Calculated properties

| Compound | Symmetry | System | Method | Result | experiment |
|---|---|---|---|---|---|
| cesium cobalt oxide Cs₂Co₂O₅ | R32 | - | r2SCAN+U | calculated smallest valence-to-conduction band separation at the same k-point 1.73 eV | - |
| intermetallic UGa₂ | P6/mmm | - | GGA-PBE | net magnetic moment μ 0.0 μB per atom | saturation moment per atom 0.903 μB (AlB2 type, magnetization) |
| tetragonal CsAgCl₂ | - | - | GGA-PBEsol | ρ 4.31 g/cm³ | - |
| manganese oxide MnO | P6₃/mmc | - | r2SCAN+U+rVV10 | calculated E_gap 1.7 eV | MnO (manganosite, Fm-3m): band gap 3.6 eV |
| cubic AgMgF₃ | - | - | GGA-PBE | formation enthalpy -2.5 eV/atom | - |
| thallium copper fluoride TlCuF₅ | C2/c | - | r2SCAN+rVV10 | spin polarisation of the current along its most favourable direction 0.0 %; maximum altermagnetic splitting ΔE_max 0.00 eV; average AM spin splitting 0.000 eV; stabilization energy of the best altermagnetic state over the best non-altermagnetic state -0.7 meV per magnetic atom | - |
| ScRuBe4 | P-6m2 | no spin | r²SCAN | K0 126 GPa | - |
| CeThAsP | I41md | - | r²SCAN | volume per atom 27 Å³/atom | - |
| Cs2HfO3 | Cmcm | - | r²SCAN | volume per atom 22 Å³/atom | - |
| hexagonal antiperovskite Ba₃SbN | - | - | GGA-PBE | volume per atom 34 Å³/atom | - |
| sodium palladium phosphide Na₂PdP | R3m | - | r²SCAN | volume per atom 19 Å³/atom | - |
| thorium copper phosphide ThCu₂P₂ | P-3m1 | - | HSE | calculated E_gap 0.4 eV | - |
| intermetallic Pt₃Ga | I4/mcm | - | r²SCAN | net magnetic moment μ 0.0 μB per atom | - |
| Cs₂SnSbAs | Ima2 | - | r²SCAN | calculated E_gap 1.1 eV | - |
| lanthanum nickel phosphide LaNi₂P₂ | I4/mmm | - | r²SCAN | K0 101 GPa | - |
| potassium silver bismuth antimonide K₃Ag₃BiSb | R3m | - | HSE | calculated E_gap 1.6 eV | - |
| Cr(SO₄)F | C2/c | - | GGA-PBE | volume per atom 12 Å³/atom | - |
| EuNbO₂N | Pmc2₁ | - | r²SCAN | ρ 7.37 g/cm³; energy above the convex hull of competing phases -14 meV atom⁻¹; cohesive energy (E_coh) 6.38 eV/atom; Fermi-level density of states 0.29 per eV per atom | - |
| CaZn(CN)4 | P4/nbm | - | r²SCAN | ρ 2.21 g/cm³; energy above the convex hull of competing phases 388 meV atom⁻¹; cohesive energy (E_coh) 5.40 eV/atom | - |
| YTh₂SiN₅ | Ccce | - | r²SCAN | formation enthalpy -1.8 eV/atom | - |
| ThCO | C2/m | - | GGA-PBE | ρ 9.32 g/cm³; energy above the convex hull of competing phases 102 meV atom⁻¹; cohesive energy (E_coh) 7.72 eV/atom; Fermi-level density of states 0.28 per eV per atom | - |
| K2Ni4GeP3 | Pm | - | r2SCAN+rVV10 | net magnetic moment μ 0.0 μB per atom | - |
| SrCaSi₂N₄ | Pc | - | r²SCAN | net magnetic moment μ 0.0 μB per atom | - |
| radium strontium chloride RaSr₂Cl₆ | Immm | - | HSE | calculated E_gap 6.5 eV | - |